We ran HSE06 on Ca5N6Ti2 (C2/m) and found that its calculated least direct gap is 3.23 eV.

We ran HSE06 on Ag2CdGeO4 (I-42m) and found that its calculated least direct gap is 1.30 eV.